crystal & symmetry & theory & remark & result \\
\hline
potassium copper silver carbide K$_3$Cu$_2$AgC$_6$ & C2/m, #12 & r2SCAN+D4 & - & hole effective mass (harmonic mean over directions) 1.107 m_0; largest normal-mode wavenumber at the simulation cell's Brillouin-zone center 2003 1/cm \\
AgAlGeSe$_4$ & I$\bar{4}$, #82 & r2SCAN & - & hole effective mass (harmonic mean over directions) 1.159 m_0 \\
cesium gold iodide Cs$_3$AuI$_2$ & I4/mmm, #139 & WC & - & hole effective mass (harmonic mean over directions) 1.318 m_0 \\
PbP2Te4 & R-3m & LAK & - & hole effective mass (harmonic mean over directions) 0.249 m_0 \\
indium tin sulfide In$_2$SnS$_5$ & P1, #1 & v2-sregTM & - & hole effective mass (harmonic mean over directions) 0.946 m_0 \\
AtCl$_2$Li$_3$ & Imm2, #44 & HSE06 & doubtful & hole effective mass (harmonic mean over directions) 0.776 m_0 \\
cesium iron fluoride CsFeF$_6$ & R$\bar{3}$m, #166 & r2SCAN+rVV10 & - & hole effective mass (harmonic mean over directions) 4.806 m_0; largest atomic spin magnetic moment 2.406 μB \\
CuNO$_3$ & R$\bar{3}$c, #167 & PBEsol & - & hole effective mass (harmonic mean over directions) 1.985 m_0; VRH shear modulus G 19.17 GPa; isotropic Young's modulus in the Voigt–Reuss–Hill (VRH) scheme 53.26 GPa; Hill-averaged Poisson ratio 0.389; longitudinal sound speed in the polycrystalline material 4.979 km/s \\
Cd$_5$MgSe$_2$Te$_4$ & P3m1, #156 & PBEsol & - & hole effective mass (harmonic mean over directions) 0.208 m_0; VRH shear modulus G 13.30 GPa; isotropic Young's modulus in the Voigt–Reuss–Hill (VRH) scheme 36.17 GPa; elastic stiffness constant C$_{11}$ 61.75 GPa; elastic stiffness constant C$_{12}$ 35.74 GPa \\
GeInF5 & C2/c & r2SCAN & doubtful & hole effective mass (harmonic mean over directions) 2.900 m_0 \\
ordered Mg$_{0.25}$Hg$_{0.25}$Zn$_{0.5}$Te & I$\bar{4}$2m, #121 & r2SCAN & - & hole effective mass (harmonic mean over directions) 0.254 m_0 \\
calcium aluminum selenide CaAl$_2$Se$_4$ & I422, #97 & LDA & doubtful & hole effective mass (harmonic mean over directions) 0.585 m_0 \\
As$_2$BaHfO$_8$ & C2/m, #12 & vdW-DF2 & doubtful & hole effective mass (harmonic mean over directions) 3.538 m_0 \\
ZnBi2ZrO6 & R3 & PBEsol & doubtful & hole effective mass (harmonic mean over directions) 1.445 m_0 \\
magnesium lanthanum copper phosphide MgLaCuP$_2$ & P3m1, #156 & r2SCAN & - & hole effective mass (harmonic mean over directions) 0.421 m_0 \\
Ga3BP4 & Pmm2 & PBEsol & - & hole effective mass (harmonic mean over directions) 0.234 m_0; VRH shear modulus G 64.96 GPa; isotropic Young's modulus in the Voigt–Reuss–Hill (VRH) scheme 159.6 GPa; Hill-averaged Poisson ratio 0.228; calculated Vickers hardness (empirical relation) 9.809 GPa \\